Simulation summary

* δ-WN (P-6m2): MACE-MPA-0 (machine-learned potential) formation energy -0.26 eV per atom [measured: formation enthalpy = -24.5 kJ/mol (δ, WC-type, 298 K)]
* HfZrN2 (P-3m1): DFT (LDA) lattice constant a 3.124 Å, lattice constant c 10.76 Å
* Y, film with its surfaces parallel to the (0001) planes, about 11 Å thick, with hafnium in place of the outermost yttrium: DFT-PBEsol density of states within about 0.2 eV of the Fermi level 2.129 states/eV per atom
* SnPtSe4 (C2/m), two-dimensional crystal, 3-layer: PBE+D3(BJ) ionization potential 5.29 eV